DFT results

With optB88-vdW//rev-vdW-DF2, we obtain for the reaction Ru(dmpd)2* + H* → Ru(dmpd)* + Hdmpd* on Ru(10-11) (Hdmpd: 2,4-dimethyl-1,3-pentadiene, dmpd: 2,4-dimethylpentadienyl) (remark: the same calculation in rev-vdW-DF2 missed its lab check; the path may rise further; a lower path, on which other bonds change too, may exist; only an estimate, as no saddle converged) an activation barrier with respect to the separately adsorbed reactants of 0.36 eV.
Calculations on the ALD surface step BH3* + F* → BH2* + HF* on Rh(111) with 11.9 nm⁻² of preadsorbed F (1.01 nm² surface supercell) with rev-vdW-DF2 (remark: this method missed its lab check on clean surfaces' barriers; only an estimate, as no saddle converged) yield an activation barrier with respect to the separately adsorbed reactants of 0.45 eV.
With rev-vdW-DF2, we obtain for the ALD surface step HCOOH* + F* → HCOO* + HF* on Mo(321) with 10.8 nm⁻² of preadsorbed F (1.11 nm² surface supercell) (remark: this method missed its lab check on clean surfaces' barriers) an activation barrier with respect to the separately adsorbed reactants of 0.75 eV and a reverse activation barrier from the separately adsorbed products of 0.59 eV.